Simulation summary

Within r²SCAN, Sc3S4 (No. 12) is found to have an interband ε2 (0.5 eV) of 21, an interband ε2 (0.75 eV) of 11, an interband ε2 (1 eV) of 5.6, an interband ε2 (1.25 eV) of 4.7, an interband ε2 (1.5 eV) of 2.8 and an interband ε2 (2 eV) of 0.96.

In2ZnRh4Ni (No. 123) was studied in r²SCAN, where its interband ε2 (3 eV) equals 11 and its interband ε2 (5 eV) equals 5.0.

Within r²SCAN, Co5FeTi4 (No. 123) is found to have an interband ε2 (3 eV) of 28 and an interband ε2 (5 eV) of 8.2.

Within r²SCAN+rVV10, SnZnSr2N (No. 11) is found to have an interband ε2 (3 eV) of 9.4 and an interband ε2 (5 eV) of 5.3.

Sn12YSr3 (No. 123) was studied in r²SCAN, where its interband ε2 (0.5 eV) equals 129, its interband ε2 (0.75 eV) equals 99, its interband ε2 (1 eV) equals 80, its interband ε2 (1.25 eV) equals 51, its interband ε2 (1.5 eV) equals 38 and its interband ε2 (2 eV) equals 19.

Hf3NiC (Cmcm) was studied in r²SCAN, where its interband ε2 (3 eV) equals 9.3 and its interband ε2 (5 eV) equals 8.3.

YMg5Au6 (P2/m) was studied in r²SCAN, where its interband ε2 (0.5 eV) equals 114, its interband ε2 (0.75 eV) equals 73, its interband ε2 (1 eV) equals 54, its interband ε2 (1.25 eV) equals 29, its interband ε2 (1.5 eV) equals 22 and its interband ε2 (2 eV) equals 11.

In5RhLu (No. 123) was studied in r²SCAN, where its interband ε2 (0.5 eV) equals 34, its interband ε2 (0.75 eV) equals 32, its interband ε2 (1 eV) equals 32, its interband ε2 (1.25 eV) equals 28, its interband ε2 (1.5 eV) equals 28 and its interband ε2 (2 eV) equals 26.

Within r²SCAN, Ga6Zn8Ag (No. 148) is found to have an interband ε2 (0.5 eV) of 234, an interband ε2 (0.75 eV) of 155, an interband ε2 (1 eV) of 101, an interband ε2 (1.25 eV) of 77, an interband ε2 (1.5 eV) of 52 and an interband ε2 (2 eV) of 27.

Ga7InMg3 (No. 63) was studied in r²SCAN, where its interband ε2 (0.5 eV) equals 145, its interband ε2 (0.75 eV) equals 115, its interband ε2 (1 eV) equals 88, its interband ε2 (1.25 eV) equals 62, its interband ε2 (1.5 eV) equals 50 and its interband ε2 (2 eV) equals 32.

Within r²SCAN, TiFe3 (Cmcm) is found to have an interband ε2 (3 eV) of 21 and an interband ε2 (5 eV) of 7.6.

Sc2TiIr3 (Cmmm) was studied in r²SCAN, where its interband ε2 (3 eV) equals 15 and its interband ε2 (5 eV) equals 15.

In5Y3 (No. 63) was studied in r²SCAN, where its interband ε2 (0.5 eV) equals 71, its interband ε2 (0.75 eV) equals 46, its interband ε2 (1 eV) equals 39, its interband ε2 (1.25 eV) equals 28, its interband ε2 (1.5 eV) equals 21 and its interband ε2 (2 eV) equals 19.

Within r²SCAN, In2ZnAu (No. 38) is found to have an interband ε2 (3 eV) of 7.2 and an interband ε2 (5 eV) of 2.3.

In2Cu4MnTi (No. 123) was studied in r²SCAN, where its interband ε2 (3 eV) equals 13 and its interband ε2 (5 eV) equals 9.1.

Within r²SCAN, Al2Mg (No. 194) is found to have an interband ε2 (0.5 eV) of 240, an interband ε2 (0.75 eV) of 140, an interband ε2 (1 eV) of 82, an interband ε2 (1.25 eV) of 55, an interband ε2 (1.5 eV) of 41 and an interband ε2 (2 eV) of 23.